Computed values

PBEsol on r²SCAN geometries gives the recoil ejection of S from the surface of initially bare Cu(111), then modified (added S: 18.2 per nm²) (kick along the outward normal to the S atom, which has 3 S-Cu bonds to the surface and is outermost, 0.66 nm² cell at 0 K) (remark: the same calculation in r2SCAN missed its lab check on differences between elements' cohesive energies) a single-point removal energy of neutral S with no geometry optimization of 5.10 eV.
HSE06 on r²SCAN geometries gives the recoil ejection of H from the surface of Si(111) with one H on every top Si atom and 1.7 per nm² of further H added (outermost H atom with 1 H-Si bond to the surface, recoil along the outward surface normal, 1.15 nm² cell, 0 K) (remark: the same calculation in r2SCAN missed its lab check on differences between elements' cohesive energies) a single-point removal energy of neutral H with no geometry optimization of 3.45 eV.